DFT results

When ZnMo2O4 in Fd-3m is calculated with r²SCAN+U, the largest magnetic moment from the spin density integrated over an atomic sphere is 1.74 Bohr magnetons and the energy difference E_non-AM − EAM between the most stable non-altermagnetic and altermagnetic orders is -4.3 meV per magnetic atom.